formula  symmetry  case  functional  surface energy per unit area [J/m2]
(0001)-oriented O2 Sn1 surface  No. 154  6.3 Å film  DFT-PBE  0.84